fivefold-coordinated site on ScF₃(100), ligand transfer F* + TiCl4 → Cl* + TiFCl3, which hands Cl to a top Sc atom (originally bonded to 5 F), periodic surface cell, 1.62 nm² in area by RPBE//r2SCAN+rVV10 (remark: not checked against measurements) → ΔE_ads before reaction (negative if bound) 0.05 eV, ΔE_rxn (separated reactants → separated products) 0.08 eV, energy change from the separated reactants to the products as adsorbed, desorption not included 0.29 eV, energy to desorb the gaseous product -0.21 eV
galena (lead sulfide), Gd-for-Pb substitution (Gd(Pb)) by DD-RSH-CAM → r_min(Gd–S), charge state q = +1 2.80 Å, magnitude of the Gd displacement from its lattice site for defect charge +1 0.00 Å
clean Ir(111), ordered monolayer of the amine C12H27N (R-NH2 → RNH2*, R = dodecyl), 2-molecule cell, 4.49 molecules/nm² by optB88-vdW on rev-vdW-DF2 geometries (remark: not checked against measurements; noisy by about 0.05 eV) → bare-substrate work function 5.77 eV
first intermediate in the aqueous cleavage of the Ge-Ge bond of Ge(GeH3)(OH)2-GeH3 (a cluster model of germanium) by HF2⁻, no further explicit waters, etchant at 1 mol/L, associative path; at this point: adduct by B3LYP-D4/C-PCM → Ge–Ge distance to the leaving group 2.442 Å, d(Ge–F) of the new bond 1.979 Å, angle subtended at the central atom by the added group and the leaving group 89 deg
gaseous Al(O2CH)2, name: bis(formato)aluminium by binary-encounter-Bethe (BEB) theory on G0W0 levels//ωB97X-D3(BJ) (remark: not checked against measurements) → total ionisation cross section σ_ion for 8 eV electrons 0.0163 Å², total ionisation cross section σ_ion for 10 eV electrons 0.325 Å², total ionisation cross section σ_ion for 12 eV electrons 0.603 Å², total ionisation cross section σ_ion for 15 eV electrons 1.55 Å², total ionisation cross section σ_ion for 20 eV electrons 3.74 Å², total ionisation cross section σ_ion for 30 eV electrons 7.52 Å²
hydroxylated m-HfO₂(-111) with terminal and bridging OH coverages of 2.3 and 2.3 nm⁻², O atom (bonded to C and Hf; one of 2 alike) of intact adsorbed Hf(OiPr)4, surface coverage 0.57 nm⁻² by PBEsol ΔSCF on r2SCAN+rVV10 geometries (remark: not checked against measurements) → core-level O 1s binding-energy shift (relative to O bonded to C and Hf in gaseous Hf(OiPr)4) -0.70 eV
4H-SiC (space group P63mc), F on C's site next to Sc on Si's site, 4H polytype, charge 0, C1 but nearly Cs symmetry, atom: the defect's F, with 1 Si and 1 Sc as neighbours by RPBE at r2SCAN's lattice → Einstein wavenumber ν̃_E in the stiffest direction with the remaining atoms held fixed 653 cm-1
short-circuited Mo(110)/wurtzite Al₀.₆₇Sc₀.₃₃N(0001)/Mo(110) capacitor, 8 cation planes thick, ordered alloy with zigzag chains of the rarer cation, bcc Mo strained to fit the film, single domain, with 1/3 O added for each outermost cation at its top interface, polarized toward the top interface, planes counted from the interface that the polarization points away from by r2SCAN+rVV10 (remark: not checked against measurements; an interface reacted) → out-of-plane component of the cation–anion relative polar displacement for cation layer 1 0.54 Å, out-of-plane component of the cation–anion relative polar displacement for cation layer 2 0.51 Å, out-of-plane component of the cation–anion relative polar displacement for cation layer 3 0.51 Å, out-of-plane component of the cation–anion relative polar displacement for cation layer 4 0.52 Å, out-of-plane component of the cation–anion relative polar displacement for cation layer 5 0.52 Å, out-of-plane component of the cation–anion relative polar displacement for cation layer 6 0.51 Å
ZnTe (space group F-43m), Sb on Zn's site, charge +1, no free-carrier scattering, 1e20 defects/cm³ by r2SCAN + T-matrix and Boltzmann transport (remark: this method missed its lab check on dopants that give free carriers; the defect's scattering is probably a little low) → κ_ph at room temperature for a 20 nm phonon-boundary scattering length 2.30 W/m-K, κ_ph at room temperature for a 100 nm phonon-boundary scattering length 4.00 W/m-K, κ_ph at room temperature for a 1000 nm phonon-boundary scattering length 5.90 W/m-K
AlN (aluminum nitride), Pt-for-Al substitution (Pt(Al)), charge +2, spin 1/2, about Cs symmetry, nucleus: N with 4 Al at 1.86 to 1.91 Å, 4.78 Å from the atom with the most spin, mean of 2 alike by r2SCAN on HSE06 geometries → ¹⁴N nuclear quadrupole coupling constant 0.05 MHz, atomic spin population (Voronoi partitioning) 0.022 electrons
a single Ga adatom on Fe(100) by RPBE → adatom–surface-atom exchange energy 0.206 eV
reaction AlH3(N(CH3)3)* → AlH2(N(CH3)3)* + H* on Al-terminated Al3Ta(110) precovered with 7.2 Br per nm², slab area 1.4 × 10⁻¹⁴ cm² per cell by rev-vdW-DF2 (remark: this method missed its lab check on clean surfaces' barriers; the layer has a lower arrangement that the search missed; the surface itself rearranges; may include a further rebuilding of the surface; it binds differently on the clean surface; the clean surface's value is doubtful) → transition-state energy relative to that on the clean surface, both referenced to the gas phase 1.13 eV
amorphous In-Ga-Zn-O (In:Ga:Zn = 1:3:6), O atom (bonded to 2 Ga and 1 Zn; to 2 Ga and 2 Zn without the defect; 1.92 Å from the defect) at an O vacancy (charge +2; the missing O was bonded to 1 Ga and 3 Zn; nearest metals Ga at 2.0 Å, Zn at 2.1 Å, Zn at 2.7 Å, Zn at 2.8 Å and Ga at 3.4 Å) by DFT-r2SCAN (remark: such values missed their lab check; a learned potential made the glass) → ¹⁷O quadrupole coupling C_Q (eQV_zz/h) 5.91 MHz, quadrupolar asymmetry parameter η_Q 0.81
Ge (germanium), substitutional Ru (Ru(Ge)), at the measured lattice, charge -1, spin 1/2, about C3v symmetry, nucleus: Ge with 4 Ge at 2.44 to 2.45 Å, 10.16 Å from the atom with the most spin, mean of 3 alike by DD-PBE0 on HSE06 geometries (remark: sensitive to the k-mesh; the isotropic part lacks core polarization) → ⁷³Ge isotropic HF parameter a -10.2 MHz, uniaxial part (A∥ − A_iso)/2 of the Ge-73 hyperfine tensor -0.28 MHz
post-reaction complex for the gas-phase ligand metathesis Ru(CH₃)Cl₃ + Al(CH₃)₃ → Ru(CH₃)₂Cl₂ + Al(CH₃)₂Cl, singlet spin state by PW6B95-D3(BJ)//ωB97X-D3(BJ) (remark: not checked against measurements; a ground state's spin is unsure) → H − H(separated reactants) at 298 K -205.2 kJ mol⁻¹
GaAs (gallium arsenide) (space group F-43m), Ni on the Ga sublattice at the As-terminated core of the Frank partial dislocation of vacancy character, b = 1/3⟨111⟩, ξ = ⟨110⟩, SF plane (111), best core geometry from the search, supercell length 16.0 Å per defect along the line by HSE06 on r2SCAN geometries (remark: not checked against measurements; includes the potential of a charged line, which depends on the cell) → core-site defect level (+1/0) above bulk E_v 0.41 eV, core-site defect level (0/-1) above bulk E_v 0.63 eV, core-site defect level (-1/-2) above bulk E_v 0.90 eV